Task: estimate the r2SCAN result for rhombohedral Mn2PBr (space group R3m) (under 2 GPa) (remark: not the ground state).
Answer: density of states within about 0.2 eV of the Fermi energy 0.349 states/eV per atom, Fermi-surface average of v_F 3.460 10⁵ m/s, spin polarization near the Fermi level -26.75 % and largest atomic spin magnetic moment 4.113 μ_B

Task: estimate the bond-order (force field) result for tetragonal ordered CdTe0.5Se0.5 (space group P-4m2) (ε_biax = -3% in the (001) plane).
Answer: elastic strain energy 9.140 meV per atom and mean in-plane stress σ_∥ (positive = tensile) -1.672 GPa

Q: What does PBE give for antiperovskite Sc3AlC?
A: The bulk elastic modulus is 101 GPa.

Task: estimate the optB88-vdW result for a 2D sheet of Sb2Te3.
Answer: EA 3.65 eV

Q: What does SevenNet-l3i5 (machine-learned potential) give for B32 LiAl (ε_biax = -1.5% in the (001) plane)?
A: The atomic volume is 15.8 Å3/atom.

Task: estimate the MACE-MPA-0 (machine-learned potential) result for tetragonal HfNbO4 (space group P-4m2) (remark: without LO-TO splitting).
Answer: highest optical phonon frequency at Γ 603 cm^-1

Task: estimate the HSE06@PBE result for ZnSO4 (space group Pnma) (-1.6% uniaxial strain along [010]) (remark: doubtful: the cell may not be fully relaxed).
Answer: calculated energy band gap 6.16 eV

Q: What does LDA give for low quartz (SiO2) (uniaxially strained by -1.2% along [0001])?
A: The calculated energy band gap is 5.50 eV.
In the lab, unstrained SiO2 (quartz, P3121) shows a band gap of 9.0 eV (approximate).

Task: estimate the PBE result for orthorhombic La3Ni8B6 (space group Fmmm).
Answer: largest atomic spin magnetic moment 0.000 μ_B

Task: estimate the PBE result for tetragonal VO2 (space group I41/amd).
Answer: magnetization M 0.33 Bohr magnetons per atom

Task: estimate the MACE-MPA-0 (machine-learned potential) result for orthorhombic Ta2W2Mo (space group Fmm2) (uniaxially strained by -1.6% along [001]).
Answer: atomic volume 16.7 Å3/atom

Q: What does PET-OMAD-S (machine-learned potential) give for orthorhombic NbWV2Ge8 (space group Pmmm)?
A: The atomic volume is 14.9 Å3/atom.